DFT results

TiP (P63/mmc) by RPBE -> DOS within ~0.2 eV of E_F 0.385 states/eV per atom
orthorhombic BiSbSe3 (Immm, #71) by LAK -> DOS within ~0.2 eV of E_F 0.464 states/eV per atom